Calculated properties

Formula  Case  Method  Remark  Rh–C distance in the transition state, breaking bond [angstrom]  TS imaginary mode frequency with a frozen slab (absolute value) [1/cm]  Total net Bader charge of the adsorbed species in the TS geometry [e]  ZPE correction to the forward barrier [eV]
reaction Rh(acac)(cod)* → Rh(acac)* + cod* on Rh(211) precovered with 11.2 B per nm²  1.78 nm² cell, acac: acetylacetonate, cod: 1,5-cyclooctadiene  rev-vdW-DF2  the barrier may be far too high, as the path may not begin at the reactant's lowest pose; DFT didn't follow the whole path  2.29  154  -0.64  -0.09